formula & symmetry & system & method & remark & result \\
\hline
L12 ZnPt3 & Pm-3m & - & PET-OMat-S (machine-learned potential) & - & formation energy -0.3 eV per atom \\
RbThCuS$_{3}$ & Cmcm & H$_\text{i}^{0}$ center, 36-atom cell, chemical potentials of the pure elements & r2SCAN+D3(BJ) & doubtful: it includes the strain energy of another functional's geometry & formation energy 1.9 eV \\